Computed values

cupric chromate (space group P-1, triclinic) by r2SCAN+U+rVV10 -> D<sub>calc</sub> 3.97 g/cc, ΔE vs. competing phases 18 meV per atom
RbSc4S6 (space group C2/m) by DFT-r2SCAN -> D<sub>calc</sub> 3.06 g/cc, ΔE vs. competing phases 5 meV per atom, cohesive energy per atom 5.29 eV atom⁻¹, electronic density of states at the Fermi level N(E<sub>F</sub>) 0.24 per eV per atom
Ca<sub>2</sub>MgCu<sub>2</sub> (space group Immm, orthorhombic) by DFT-r2SCAN -> D<sub>calc</sub> 3.36 g/cc, cohesive energy per atom 2.83 eV atom⁻¹, electronic density of states at the Fermi level N(E<sub>F</sub>) 0.594 per eV per atom
Cs2LiScCl6 (space group Fm-3m) by r2SCAN+rVV10 -> D<sub>calc</sub> 3.35 g/cc, ΔE vs. competing phases -21 meV per atom, cohesive energy per atom 3.99 eV atom⁻¹
DyGeSe<sub>3</sub> (space group R-3, rhombohedral) by HSE06+D3 -> D<sub>calc</sub> 6.10 g/cc, ΔE vs. competing phases 64 meV per atom
bismuth orthotantalate (space group Pnna, orthorhombic) by DFT-r2SCAN -> D<sub>calc</sub> 9.05 g/cc, ΔE vs. competing phases -31 meV per atom, cohesive energy per atom 5.99 eV atom⁻¹ [observed: BiTaO4 (phase not stated): density = 9.149 g/cm³ (from XRD lattice parameters)]
lutetium scandium oxide (space group R-3, rhombohedral) by DFT-r2SCAN -> D<sub>calc</sub> 7.06 g/cc, ΔE vs. competing phases 47 meV per atom, cohesive energy per atom 7.19 eV atom⁻¹
YBi<sub>11</sub>W<sub>4</sub>Te<sub>4</sub>O<sub>42</sub> (space group P1, triclinic) by r2SCAN+U -> D<sub>calc</sub> 8.69 g/cc, ΔE vs. competing phases 13 meV per atom